Simulation summary

Calculations on Sn4GeC3 (P-43m) with DFT (PBE) yield a formation energy of 0.8 eV/atom.